Calculated properties

Formula	Space group	Case	Method	Remark	Result
Na3PtMnO4	Cmcm	-	PBE+U	-	magnetic moment per atom 0.00 μB/atom
Zr2Ge2SeO	P4mm	-	r²SCAN	-	mean atomic volume 17.2 Å³ per atom
YTi₂CoH₆	Amm2, no. 38	-	MACE-MPA-0 (machine-learned potential)	-	softest optical mode frequency at q = 0 (negative if unstable) 93.08 cm-1
MgCdCl₄	-	sheet	DFT-LDA	doubtful	softest optical mode frequency at q = 0 (negative if unstable) 77.77 cm-1